Computed values

1. gas-phase formation of TaHBr$_4$ and SiBr(CH$_3$)$_3$ from TaBr$_5$ and SiH(CH$_3$)$_3$ via ligand exchange: ωB97X-D3(BJ) bond length r(Ta–Br) (reactant 1, reacting bond) 2.46 Å, Ta-Br Mayer BO (reacting bond, reactant 1) 1.15, Hirshfeld partial charge on the Ta atom of the first reactant 0.48 e, d(Si–H) of the reacting bond in the second reactant 1.49 Å, Mayer bond order of the second reactant's reacting silicon–hydrogen bond 0.94, Si Hirshfeld charge (reactant 2) 0.36 e